Computed values

According to DFT-r2SCAN, Ru_Rh in Cu2RhSc (No. 123) (1/8 substitution) has a substitution energy of 0.9 eV.
According to DFT-r2SCAN, Si_As in AsLa4S2Sn (No. 10) (1/4 substitution) has a substitution energy of 2.3 eV.
At the DFT-HSE06 level, Al_Si in CaPtRuSi2 (No. 119) (1/10 substitution) (remark: doubtful: it includes the strain energy of another functional's geometry) shows a substitution energy of 0.4 eV.
At the DFT-PBEsol level, Cl_O in CaIrO6Sr3 (No. 167) (1/24 substitution) shows a substitution energy of 1.8 eV.
According to DFT-PBEsol, Ta_Zr (site 3 of 4) in C2HfN3Zr4 (No. 107) (1/20 substitution) has a substitution energy of 0.5 eV.
At the DFT-PBEsol level, P substituting for S in Cu2HgSnS2Se2 (C2) (1 in 8) shows a substitution energy of 0.9 eV.
According to SevenNet-0 (machine-learned potential), Lu_Y in N2TaY (No. 166) (1/7 substitution) has a substitution energy of -0.3 eV.
According to DFT-HSE06, Sn_In (6-fold site) in AgInNi2 (No. 164) (1/9 substitution) (remark: doubtful: it includes the strain energy of another functional's geometry) has a substitution energy of -0.5 eV.
At the r²SCAN+SOC level, Au_Li in BaLi2Mg2Si2 (No. 166) (1/14 substitution) shows a substitution energy of -0.4 eV.
According to PET-OMAD-S (machine-learned potential), I_Te in AsNb3Te3 (No. 176) (1/18 substitution) has a substitution energy of 0.3 eV.
At the MS-PBEl level, Fe_Pt in InMgPt2 (No. 123) (1/16 substitution) (remark: doubtful: it includes the strain energy of another functional's geometry) shows a substitution energy of 1.6 eV.
According to DFT-r2SCAN, Ge_In (site 1 of 2) in In3Pt12Ta (No. 123) (1/6 substitution) has a substitution energy of 0.8 eV.
According to DFT (LDA), P_Se in InNi3Se2Sn (No. 166) (1/8 substitution) (remark: doubtful: it includes the strain energy of another functional's geometry) has a substitution energy of -0.1 eV.
According to DFT-HSE06, Si substituting for N (6-fold site) in wurtsalt ZnZrN2 (P3m1) (1 in 18) has a substitution energy of 4.4 eV.
According to r²SCAN+rVV10, N_O (next to 2 Al and 1 As) in AlAsO4 (No. 65) (1/32 substitution) has a substitution energy of 4.8 eV.
At the DFT-PBEsol level, Mg_Ti in beta′-Cu4Ti (1/6 substitution) (remark: doubtful: it relaxed to a cell whose proportions differ from the given one's by over 8%) shows a substitution energy of 0.1 eV.